First-principles data

Formula & Case & Functional & Remark & Result \\
\hline
α-cristobalite SiO2(101) at a single-silanol coverage of 4.9 groups/nm² & etch step (*CH2)SiF2(CH3) + HCl(g) → *CH3 + SiClF2(CH3)(g) (HCl breaking the last Si-C back bond), in-plane cell area of 1.63 nm² & transition-state theory on HSE06-D3(BJ)//r²SCAN+rVV10 with a ωB97M-V cluster correction & r2SCAN+rVV10 missed its lab check on barriers & log10 of the elementary-step rate per free surface site in s⁻¹ from the gas at p = 1 Torr and T = 25 °C -23.6; log10 of the elementary-step rate per free surface site in s⁻¹ from the gas at p = 1 Torr and T = 250 °C -12.4; log10 of the elementary-step rate per free surface site in s⁻¹ from the gas at p = 1 Torr and T = 600 °C -6.4; log10 of the elementary-step rate constant in s⁻¹ from the adsorbed state at T = 25 °C -20.7; log10 of the elementary-step rate constant in s⁻¹ from the adsorbed state at T = 250 °C -6.6; log10 of the elementary-step rate constant in s⁻¹ from the adsorbed state at T = 600 °C 0.9 \\
H-covered Si(001)-2×1 & reaction BCl3(g) + H* → BCl2* + HCl(g) (exchange with a surface group; the two bonds swap partners) at a surface Si atom, 2.36 nm² cell & transition-state theory on r²SCAN+rVV10 & not checked against measurements & common logarithm of the barrier-crossing frequency per free site, in s⁻¹, from the gas at 1 Torr and 400 °C -6.9; common logarithm of the barrier-crossing frequency per free site, in s⁻¹, from the gas at 1 Torr and 600 °C -4.7; common logarithm of the barrier-crossing frequency per free site, in s⁻¹, from the gas at 1 Torr and 800 °C -3.3; common logarithm of the barrier-crossing frequency per free site, in s⁻¹, from the gas at 1 Torr and 1000 °C -2.3; log10 k_ads→TS (k in s⁻¹) at 400 °C 1.9; log10 k_ads→TS (k in s⁻¹) at 600 °C 4.3 \\
H-covered Si0.5Ge0.5(100) surface (2×1, 1 H on each dimer atom) & etch step (*Si)2Ge(OH)2 + H2O(g) → (*Si)Ge(OH)3 + *SiH (H2O breaking the Ge-Si back bond; once the site has reacted with 1 H2O), reacting Ge: initial d(Ge-O) = 1.79, 1.80 Å, d(Ge-Si) = 2.40, 2.41 Å, 2.41 Å bond broken, 1.22 nm² supercell & transition-state theory on HSE06-D3(BJ)//r²SCAN+rVV10 & r2SCAN+rVV10 missed its lab check on barriers; one random arrangement of the alloy & log10 of the elementary-step rate per free surface site in s⁻¹ from the gas at p = 1 Torr and T = 25 °C -19.7; log10 of the elementary-step rate per free surface site in s⁻¹ from the gas at p = 1 Torr and T = 250 °C -10.5; log10 of the elementary-step rate per free surface site in s⁻¹ from the gas at p = 1 Torr and T = 600 °C -5.5; log10 of the elementary-step rate constant in s⁻¹ from the adsorbed state at T = 25 °C -16.0; log10 of the elementary-step rate constant in s⁻¹ from the adsorbed state at T = 250 °C -4.0; log10 of the elementary-step rate constant in s⁻¹ from the adsorbed state at T = 600 °C 2.4 \\